Calculated properties

Calculations on N on O's site near the interface of amorphous Al2O3 on ZnO(11-20) (ZnO side of interface 1, d = 2.3 Å) with HISS (remark: one site in one model; shallow levels aren't counted; a more oxidized form may be more stable) yield a stable charge state at the VBM of ZnO of 3 e and an equilibrium charge state with EF at the conduction band edge of ZnO of -1 e.